First-principles data

According to DFT (r2SCAN), the CoAgCu (100) surface in C2/m (11.9 Å thick film) has a surface energy of 1.51 J m⁻². At the hybrid DFT (HSE06) level, a (100) slab of YHfSb (thickness ≈ 8 Å, indices referred to the ordered cell) shows a calculated energy gap of 0.00 eV. At the optB88-vdW level, ZrPd2Sn in Fm-3m shows a density of states within about 0.4 eV of the Fermi energy of 0.469 states/eV per atom. According to DFT-PBEsol, CsBiN in C2/m has a B_0 of 11 GPa. At the DFT-PBEsol level, the BaMgAu (10-10) surface in P-62m (21.0 Å thick film) shows a workfunction of 2.31 eV. According to hybrid DFT (HSE06), the NiCuAl2 (11-20) surface in R3m (4.1 Å thick film) (remark: doubtful: it includes the strain energy of another functional's geometry) has a surface energy of 1.36 J m⁻². At the rev-vdW-DF2 level, AlB3N2P2 in Cm (remark: doubtful) shows a hole effective mass (harmonic mean over directions) of 0.635 m₀. According to DFT (LDA), the YZrCo2 (110) surface in P4/mmm (4.5 Å thick film) has a total magnetic moment per atom of 0.00 μ_B/atom.